Computed values

compound, space group, case, functional, result
Ir₂SiZr, "Cmcm, No. 63", -2.25% biaxial strain in the (010) plane, PET-OMat-S (machine-learned potential), total energy per atom referenced to zero strain 20.36 meV per atom; mean in-plane normal stress in the tension-positive convention -9.484 GPa
Co₂Ni₃Pd₂, "Cm, No. 8", +1.5% shear strain between [010] and [100], EAM (force field), total energy per atom referenced to zero strain 0.735 meV per atom; shear stress 1.280 GPa
alpha-CW, -, +2.4% uniaxial strain along [1-100], PET-MAD-S 1.6 (machine-learned potential), total energy per atom referenced to zero strain 9.579 meV per atom; uniaxial stress σ (positive in tension) 12.32 GPa
As₃Ga₅In₃Sb₅, "Pmm2, No. 25", "+1.5% biaxial strain in the (100) plane, other dimensions held", PBEsol, total energy per atom referenced to zero strain 4.736 meV per atom; mean in-plane normal stress in the tension-positive convention 1.762 GPa